{"compound": "O2 interstitial in melt-quenched amorphous InGaZnO4 (quench rate: 270 K/ps)", "system": "next to a void, where at charge 0 it settles as molecular O2 in the triplet state, one O lacking metal bonds and the other forming a 2.59 Å bond to In", "method": "HSE06", "remark": "a learned potential made the glass; not checked against measurements, and a related check on crystals missed; one site in one model", "effective U of the defect [eV]": 0.98}
{"compound": "interstitial O in amorphous In-Ga oxide (In:Ga = 1:5)", "system": "at a site where it rests at charge 0 as a peroxide ion, with O bonded to Ga at 1.97 Å, Ga at 2.01 Å, and O bonded to Ga at 1.95 Å, In at 2.23 Å", "method": "r²SCAN", "remark": "a learned potential made the glass; not checked against measurements, and a related check on crystals missed; a single hole may be bound too weakly; one site in one model", "effective U of the defect [eV]": -0.81}
{"compound": "Ga vacancy near the interface of Al2O3 on GaN(0001)", "system": "GaN side of interface 1, the Ga-face (0001) of GaN facing Al2O3, 6.1 Å in, 4 N neighbours", "method": "HISS", "remark": "one site in one model; a broken-symmetry spin state; the same calculation in HSE06 missed its lab check", "effective correlation energy U_eff at charge state 0 [eV]": 0.49}
{"compound": "interstitial hydrogen near the interface between GeO2 and Ge(001)", "system": "1.7 Å from interface 1 in a-GeO2, bonded to 1 O for q = +1 and to 1 H for q = -1", "method": "HISS", "remark": "one site in one model; its rebonding leaves an atom further out short of a bond; the defect moves or rebonds away from this site; the H stays a proton, with its electrons on the stack's own atoms; its depth differs with its charge; the same calculation in HSE06 missed its lab check", "effective correlation energy U_eff at charge state 0 [eV]": -0.66}
{"compound": "H_i near the interface of Si0.75Ge0.25 pseudomorphically grown on Si(001)", "system": "bonded to 2 Si (charge +1) or 1 Si (charge -1), 6.8 Å into Si from interface 1", "method": "HISS", "remark": "one site in one model; the same calculation in HSE06 missed its lab check", "effective correlation energy U_eff at charge state 0 [eV]": -0.27}
{"compound": "interstitial O in non-crystalline In-Zn oxide of metal ratio In:Zn = 1:3", "system": "at a site where it rests at charge 0 as a peroxide ion, with O bonded to Zn at 1.94 Å, In at 2.17 Å, and O bonded to Zn at 1.98 Å, In at 2.24 Å, In at 2.63 Å", "method": "HSE06", "remark": "a learned potential made the glass; not checked against measurements, and a related check on crystals missed; a single hole may be bound too weakly; one site in one model; includes a lasting rearrangement of the glass", "effective U of the defect [eV]": -0.86}
{"compound": "a Si vacancy near the interface of pseudomorphic Si0.5Ge0.5 on Si(001)", "system": "4.9 Å into the Si0.5Ge0.5 from interface 1, at a site bonded to 2 Ge + 2 Si", "method": "r²SCAN", "remark": "one site in one model; the same calculation in HSE06 missed its lab check", "effective correlation energy U_eff at charge state -1 [eV]": 0.24}
{"compound": "an interstitial O2 molecule in amorphous In-Zn oxide (In:Zn = 5:1)", "system": "mean over sites beside voids", "method": "HISS", "remark": "a learned potential made the glass; not checked against measurements, and a related check on crystals missed", "effective U of the defect [eV]": 0.55}
{"compound": "Si vacancy near the interface of SiO2 on 4H-SiC(11-20)", "system": "in 4H-SiC, d = 5.3 Å from interface 2, site CN = 4 (C)", "method": "TASK", "remark": "one site in one model; the same calculation in HSE06 missed its lab check", "effective correlation energy U_eff at charge state -2 [eV]": 0.57, "effective correlation energy U_eff at charge state -3 [eV]": 0.46}
{"compound": "extra H atom at an interstitial site near the amorphous HfO2/amorphous Al2O3 interface", "system": "4.5 Å from interface 2 in a-HfO2, bonded to 1 O for q = +1 and to 2 Hf for q = -1", "method": "HSE06", "remark": "one site in one model; the H stays a proton, with its electrons on the stack's own atoms; not converged with the cell's size; this method missed its lab check", "effective correlation energy U_eff at charge state 0 [eV]": -2.69}
{"compound": "nitrided SiO2 on Si(110)", "system": "Si dangling bond (backed by three Si, a centre of the Pb family) near the interface, z = 0.8 Å into Si, with z = 0 at interface 1", "method": "r²SCAN", "remark": "one site in one model; the same calculation in HSE06 failed its lab check", "effective correlation energy U_eff at charge state 0 [eV]": 0.81}
{"compound": "one N atom replacing one O atom in amorphous In-Ga-Zn oxide (In:Ga:Zn atomic ratio 4:2:3)", "system": "4-fold O site, pre-defect distances 1.89/1.92 Å to Ga and 2.29/2.30 Å to In", "method": "HSE06 (relaxed in HSE06)", "remark": "a learned potential made the glass; not checked against measurements, and a related check on crystals missed; one site in one model", "effective U of the defect [eV]": -0.39}
{"compound": "O interstitial in 3:2:1 (In:Ga:Zn) amorphous In-Ga-Zn oxide", "system": "at a site where it rests at charge 0 as a peroxide ion, with O bonded to Ga at 1.97 Å, Ga at 2.02 Å, Zn at 2.15 Å, and O bonded to In at 2.18 Å, Zn at 2.24 Å", "method": "HSE06", "remark": "a learned potential made the glass; not checked against measurements, and a related check on crystals missed; a single hole may be bound too weakly; one site in one model", "effective U of the defect [eV]": -1.07}
{"compound": "interstitial O in amorphous In-Ga-Zn oxide (In:Ga:Zn = 3:1:1)", "system": "at a site where it rests at charge 0 as a peroxide ion, with O bonded to In at 2.16 Å, In at 2.19 Å, and O bonded to In at 2.16 Å, In at 2.19 Å, Zn at 2.48 Å", "method": "HSE06", "remark": "a learned potential made the glass; not checked against measurements, and a related check on crystals missed; a single hole may be bound too weakly; one site in one model", "effective U of the defect [eV]": -0.17}
{"compound": "amorphous Ga-Zn-O (Ga:Zn = 2:1) containing one interstitial O2 molecule", "system": "at a site beside a void where it rests at charge 0 as a triplet O2 molecule, with O bonded to Zn at 2.34 Å, Zn at 2.48 Å, and O bonded to Zn at 2.37 Å", "method": "DD-PBE0", "remark": "a learned potential made the glass; not checked against measurements, and a related check on crystals missed; one site in one model; includes a lasting rearrangement of the glass", "effective U of the defect [eV]": 0.90}
{"compound": "near-interfacial V_O in an amorphous Al2O3/InGa3Zn2O8 bilayer, both layers amorphous", "system": "interface 2, depth 1.6 Å into a-InGa3Zn2O8, CN(Ga) = 1, CN(Zn) = 2", "method": "HISS", "remark": "one site in one model; includes a wider rearrangement of the stack; a lower structure may be missing; the same calculation in HSE06 missed its lab check", "effective correlation energy U_eff at charge state +1 [eV]": -2.36}
{"compound": "Si vacancy near the SiO2/Si0.75Ge0.25(001) interface (Si0.75Ge0.25 strained to Si)", "system": "z = 0.6 Å into Si0.75Ge0.25, with z = 0 at interface 2, site surrounded by 2 O and 2 Si nearest neighbours", "method": "HISS", "remark": "one site in one model; includes a wider rearrangement of the stack; not converged with the cell's size; the same calculation in HSE06 missed its lab check", "effective correlation energy U_eff at charge state 0 [eV]": 1.74, "effective correlation energy U_eff at charge state -1 [eV]": -0.82}
{"compound": "extra H atom at an interstitial site near the amorphous HfO2/amorphous In3GaZn2O8 interface", "system": "on the a-In3GaZn2O8 side, 3.0 Å from interface 1, bonds: 1 O at charge +1, 1 Hf and 1 Zn at charge -1", "method": "HISS", "remark": "one site in one model; its depth differs with its charge; the same calculation in HSE06 missed its lab check", "effective correlation energy U_eff at charge state 0 [eV]": -4.26}
{"compound": "O_i in a-In2O3", "system": "at a site where it rests at charge 0 as a peroxide ion, with O bonded to In at 2.24 Å, In at 2.37 Å, In at 2.47 Å, and O bonded to In at 2.28 Å, In at 2.29 Å, In at 2.31 Å", "method": "HSE06", "remark": "a learned potential made the glass; not checked against measurements, and a related check on crystals missed; a single hole may be bound too weakly; one site in one model", "effective U of the defect [eV]": -0.63}
{"compound": "near-interfacial V_O in an amorphous Al2O3/InGaZnO4 bilayer, both layers amorphous", "system": "interface 1, depth 1.5 Å into a-InGaZnO4, CN(Ga) = 1, CN(In) = 2", "method": "r²SCAN", "remark": "one site in one model; a nearby site is lower; a lower state of another sort isn't counted; the carrier is trapped on other atoms nearby; a lower structure may be missing; the same calculation in HSE06 missed its lab check", "effective correlation energy U_eff at charge state +1 [eV]": -0.14}
{"compound": "N-doped amorphous In-Zn-O (one N_O, In:Zn = 1:5)", "system": "4-fold O site, pre-defect distances 2.08/2.08 Å to Zn and 2.20/2.31 Å to In", "method": "HISS", "remark": "a learned potential made the glass; not checked against measurements, and a related check on crystals missed; a single hole may be bound too weakly; one site in one model", "effective U of the defect [eV]": -0.16}
{"compound": "Si dangling bond (three Si back bonds) near the interface of HfO2/SiO2/Si(001)", "system": "0.7 Å deep in Si, interface 4, bottom Si(001)/SiO2 interface", "method": "HSE06", "remark": "one site in one model; this method failed its lab check", "effective correlation energy U_eff at charge state 0 [eV]": 0.86}
{"compound": "hole-induced peroxide defect (self-trapped holes, net charge +2) in amorphous In-Ga-Zn oxide of atomic ratio In:Ga:Zn = 2:1:1", "system": "on atoms up to a few Å from an O site at the VB top, whose original bonds measured 1.98 Å to Zn and 2.15, 2.17 and 2.32 Å to In", "method": "HSE06 (relaxed in HSE06)", "remark": "a learned potential made the glass; not checked against measurements, and a related check on crystals missed; one site in one model; a lower form of another sort isn't counted", "effective U of the defect [eV]": -1.22}
{"compound": "O interstitial in 1:1:4 (In:Ga:Zn) amorphous In-Ga-Zn oxide", "system": "at a site where it rests at charge 0 as a peroxide ion, with O bonded to Zn at 2.03 Å, Zn at 2.10 Å, Zn at 2.11 Å, and O bonded to Zn at 1.96 Å, In at 2.26 Å", "method": "DD-PBE0", "remark": "a learned potential made the glass; not checked against measurements, and a related check on crystals missed; a single hole may be bound too weakly; one site in one model", "effective U of the defect [eV]": -0.84}
{"compound": "N vacancy near the interface of Si3N4 on the polar faces of Al0.25Ga0.75N", "system": "d = 0.8 Å from interface 2 into Al0.25Ga0.75N, (000-1) N-face of Al0.25Ga0.75N abutting Si3N4, NN: 3 Ga + 1 Si", "method": "r²SCAN", "remark": "one site in one model; not converged with the cell's size; the same calculation in HSE06 missed its lab check", "effective correlation energy U_eff at charge state -2 [eV]": 0.25}
{"compound": "near-interfacial V_O in an amorphous ZrO2/Al2O3 bilayer, both layers amorphous", "system": "a-ZrO2 side, 3.1 Å from interface 2, site with 2 Zr nearest neighbors", "method": "TASK", "remark": "one site in one model; not converged with the cell's size; a lower structure may be missing; the same calculation in HSE06 missed its lab check", "effective correlation energy U_eff at charge state +1 [eV]": 0.50}
{"compound": "interstitial O in amorphous In-Ga-Zn oxide (In:Ga:Zn = 4:1:1)", "system": "at a site where it rests at charge 0 as a peroxide ion, with O bonded to In at 2.12 Å, Ga at 2.18 Å, and O bonded to Zn at 1.97 Å, In at 2.12 Å", "method": "HISS", "remark": "a learned potential made the glass; not checked against measurements, and a related check on crystals missed; a single hole may be bound too weakly; one site in one model; includes a lasting rearrangement of the glass; a lower form of another sort isn't counted", "effective U of the defect [eV]": -0.51}
{"compound": "V_N near the Si4O5N2/Si(001) interface", "system": "a-Si4O5N2 side, 0.1 Å from interface 2, site with 3 Si nearest neighbors", "method": "r²SCAN", "remark": "one site in one model; the defect moves or rebonds away from this site; includes a wider rearrangement of the stack; the same calculation in HSE06 missed its lab check", "effective correlation energy U_eff at charge state 0 [eV]": -0.28}
{"compound": "amorphous In-Zn-O (In:Zn = 1:2) containing one interstitial O2 molecule", "system": "at a site next to a void, relaxing in charge state 0 to triplet O2 with one O–In bond of 2.62 Å and the other O not bonded to any metal", "method": "HISS", "remark": "a learned potential made the glass; not checked against measurements, and a related check on crystals missed; one site in one model", "effective U of the defect [eV]": 0.40}
{"compound": "extra H atom at an interstitial site near the amorphous HfO2/amorphous InGa3Zn2O8 interface", "system": "3.8 Å from interface 2 in a-HfO2, bonded to 1 O for q = +1 and to 3 Hf for q = -1", "method": "r²SCAN", "remark": "one site in one model; includes a wider rearrangement of the stack; the same calculation in HSE06 missed its lab check", "effective correlation energy U_eff at charge state 0 [eV]": -3.30}
{"compound": "amorphous In-Ga-O (In:Ga = 1:1) containing one interstitial O2 molecule", "system": "next to a void, where at charge 0 it settles as molecular O2 in the triplet state, one O lacking metal bonds and the other forming a 2.44 Å bond to In", "method": "HSE06", "remark": "a learned potential made the glass; not checked against measurements, and a related check on crystals missed; one site in one model", "effective U of the defect [eV]": 0.61}
{"compound": "N on O's site in amorphous In-Ga-Zn oxide (In:Ga:Zn = 1:4:1)", "system": "at an O site originally bonded to Ga at 1.82 Å, Ga at 1.83 Å, Zn at 2.02 Å", "method": "HISS", "remark": "a learned potential made the glass; not checked against measurements, and a related check on crystals missed; a single hole may be bound too weakly; one site in one model; includes a lasting rearrangement of the glass", "effective U of the defect [eV]": 0.99}